First-principles data

[PBEsol+U] VCuBr₂F in P2/m, No. 10, at 5 GPa: magnetic moment per atom = 0.6 μ_B/atom
[PBE+U] BaYMn2O6 in C2/m: magnetic moment per atom = 0.7 μ_B/atom
[HSE06] TaVSe₅ in I4mm, No. 107: magnetic moment per atom = 0.1 μ_B/atom
[PBE0] Ba2GdSbO6 in Fm-3m: magnetic moment per atom = 0.7 μ_B/atom
[PBEsol] Hf₃Mo₂CrN₆ in P3m1, No. 156, +2% uniaxial strain along [11-20], other dimensions held (remark: not the ground state): magnetic moment per atom = 0.2 μ_B/atom
[PBE] Mn2PtPd in P4/mmm (remark: not the ground state): magnetic moment per atom = 2.2 μ_B/atom
[WC] FePdNi2 in R3m, -3% uniaxial strain along [0001], other dimensions held: magnetic moment per atom = 1.1 μ_B/atom
[PBEsol] HfWCrC₃ in P3m1, No. 156: magnetic moment per atom = 0.3 μ_B/atom